Calculated properties

Crystal	Space group	Case	Method	Surface formation energy [J/m²]
LaPtGa2Al	Imm2	(100) surface, 17.0 Å film	PET-OMat-S (machine-learned potential)	1.10
Nb5AlSn2	I4/mcm	(101) facet, 11.6 Å film	GGA-PBEsol	2.06
cadmium cyanamide	R-3m	(11-20) facet, 8.8 Å film	r²SCAN+D3(BJ)	0.72
Ca2Cu2Ga	C2/c	(010) surface, 11.1 Å film	r²SCAN+D3(BJ)	1.15